Computed values

Al6WTi (No. 12) / DFT-PBE / cell volume per atom 15 Å^3/atom